Calculated properties

r2SCAN meta-GGA run on Li2WSiN4 (space group I-4) finished: bulk modulus = 95 GPa
GGA-PBEsol run on Nb3W (space group Fm-3m) finished: bulk modulus = 215 GPa
r2SCAN meta-GGA run on Li2ZnSeS (space group R3m) finished: bulk modulus = 40 GPa
r2SCAN meta-GGA run on Ni3Zr4S8 (space group P3m1) finished: bulk modulus = 94 GPa
r2SCAN meta-GGA run on ZnBe2O3 (space group Imm2) finished: bulk modulus = 194 GPa
GGA-PBEsol run on antifluorite diberyllium boride finished: bulk modulus = 149 GPa [experimental value: bulk modulus = 124 GPa (298 K, adiabatic)]
r²SCAN+rVV10 run on AgAlGeO4 (space group I-4) finished: bulk modulus = 76 GPa
r2SCAN meta-GGA run on Ba3LaAlTiO8 (space group Pc) finished: bulk modulus = 84 GPa